Pb6S2Te3Se in C2
functional: PET-MAD-S 1.6 (machine-learned potential)
remark: doubtful: the cell and its end members may not have kept one structure
mixing energy relative to Pb3SSe2 and Pb3STe2 in the C2/m structure: 6.500 meV atom⁻¹